DFT results

Crystal, Case, Method, Remark, Thermodynamically stable charge state for all Fermi levels in the gap of amorphous InGaZnO4 [e]
an O vacancy with added H and F near the interface of amorphous Al2O3 on amorphous InGaZnO4, 5.1 Å into the amorphous Al2O3 from interface 1, DFT-r2SCAN, one site in one model; shallow levels aren't counted, 2
near-interface Ge_Si in an a-SiO2/a-InGaZnO4 stack, "within a-SiO2, 0.2 Å beyond interface 2, first shell of 4 O", DFT-HSE06, one site in one model; shallow levels aren't counted, 0.00